First-principles data

Calculations on a (1 0 0)-oriented ThCr2Si2-type Co₂ScSi₂ surface (3.7 Å film) with LDA yield a density of states within about 0.2 eV of the Fermi energy of 0.892 states/eV per atom.
Calculations on the (11-20) surface of Ti2Ga (P63/mmc) (9.0 Å film) with PBEsol yield a density of states within about 0.2 eV of the Fermi energy of 1.366 states/eV per atom.
With PW91, we obtain for scandium monogermanide (Cmcm) a density of states within about 0.2 eV of the Fermi energy of 0.510 states/eV per atom and an average electron speed at the Fermi level of 4.325 10⁵ m/s.
Calculations on the (001) surface of EuS (Fm-3m) (11.4 Å film) with PBEsol (remark: doubtful) yield a density of states within about 0.2 eV of the Fermi energy of 0.869 states/eV per atom and a spin polarization near EF of 81.98 %.